Calculated properties

Calculations on B4 Al0.83Sc0.17N with 4.17% cation deficiency and 4.17% nitrogen deficiency in the form of charge-compensating vacancies (single-domain, fully relaxed Al38Sc8N46 supercell, one special quasi-random structure) with r2SCAN+rVV10 yield an elastic constant C11 of 302 GPa, an elastic constant C12 of 133 GPa, an elastic constant C13 of 109 GPa, an elastic constant C33 of 213 GPa and an elastic constant C44 of 97 GPa.

Calculations on wurtzite GaN with Gd on 8.33% of the cation sites (stress-free, one quasi-random Ga44Gd4N48 cell, single domain) with PBEsol (remark: not checked against measurements) yield an elastic constant C11 of 302 GPa, an elastic constant C12 of 127 GPa, an elastic constant C13 of 103 GPa, an elastic constant C33 of 316 GPa and an elastic constant C44 of 80 GPa.